Simulation summary

With r²SCAN, we obtain for a Ca atom occupying a Ti lattice site in tetragonal TiPbO3 a nearest-neighbor Ca-O distance (charge state 0) of 2.22 Å, a distance of the Ca atom from the lattice site, charge 0 of 0.08 Å, a nearest-neighbor Ca-O distance (charge state -2) of 2.19 Å and a distance of the Ca atom from the lattice site, charge -2 of 0.12 Å.